First-principles data

According to r2SCAN, orthorhombic Cu$_2$Rb$_2$SnTe$_4$ (Fmm2, orthorhombic) has a G of 14 GPa and a Young's modulus E of 36 GPa. According to r²SCAN+rVV10, triclinic ClHOSn (P$\bar{1}$, triclinic) has a G of 7 GPa and a Young's modulus E of 16 GPa. At the r2SCAN level, monoclinic AgInMg$_2$Se$_4$ (Cm, monoclinic) shows a G of 15 GPa and a Young's modulus E of 40 GPa. According to r²SCAN+U, triclinic Cu$_2$MgO$_8$P$_2$ (P$\bar{1}$, triclinic) has a G of 50 GPa and a Young's modulus E of 130 GPa. According to r2SCAN, rhombohedral CaCu$_4$P$_2$ (R$\bar{3}$m, rhombohedral) has a G of 36 GPa and a Young's modulus E of 96 GPa. According to r2SCAN, orthorhombic ordered Mg$_{0.2}$Zn$_{0.8}$Se (Cmc2$_1$, orthorhombic) has a G of 26 GPa and a Young's modulus E of 68 GPa. According to r2SCAN, AgMgVO4 (Pnma) has a G of 43 GPa and a Young's modulus E of 113 GPa. According to LDA, tetragonal BiLi (P4/mmm, tetragonal) has a G of 12 GPa and a Young's modulus E of 33 GPa. According to r²SCAN+rVV10, Cd2ZnS3 (Cmc21) has a G of 21 GPa and a Young's modulus E of 57 GPa. At the r2SCAN level, rhombohedral O$_2$RbTl (R$\bar{3}$m, rhombohedral) shows a G of 29 GPa and a Young's modulus E of 77 GPa. At the r²SCAN+rVV10 level, Mg3HgO4 (Pm-3m) shows a G of 70 GPa and a Young's modulus E of 183 GPa. At the r2SCAN level, orthorhombic Hf$_4$Ni$_3$Rh (Pmm2, orthorhombic) shows a G of 33 GPa and a Young's modulus E of 93 GPa.